First-principles data

Task: estimate the r2SCAN result for Ti3La2Tl2O10 in I4/mmm.
Answer: formation energy -3.08 eV atom⁻¹

Task: estimate the diffusion Monte Carlo on cohesion (with LDA's fixed nodes, against r²SCAN+rVV10) result for Cs3SbS4 in Pnma.
Answer: diffusion Monte Carlo correction to the cohesive energy -0.07 eV atom⁻¹

Task: estimate the PBE result for PbPt2La5 in I4/mcm.
Answer: theoretical density 8.82 g/cm^3, energy above the convex hull of competing phases 5 meV/atom, atomization energy per atom 5.20 eV atom⁻¹ and density of states at the Fermi level 1.00 per eV per atom

Task: estimate the HSE06 result for WTiK2O6 in P4mm.
Answer: total magnetic moment per atom 0.00 μB per atom